crystal, space group, system, functional, distance between the W-W neighbours that the load stretches most (at 0% tensile strain) [Å], distance between the W-W neighbours that the load stretches most (at 1.2% tensile strain) [Å], distance between the W-W neighbours that the load stretches most (at 3% tensile strain) [Å], distance between the W-W neighbours that the load stretches most (at 6% tensile strain) [Å], distance between the W-W neighbours that the load stretches most (at 9% tensile strain) [Å], distance between the W-W neighbours that the load stretches most (at 12% tensile strain) [Å]
W, Im3̄m, "under uniaxial strain perpendicular to (100), in-plane lattice parameters fixed", r2SCAN, 3.167, 3.205, 3.262, 3.357, 3.452, 3.547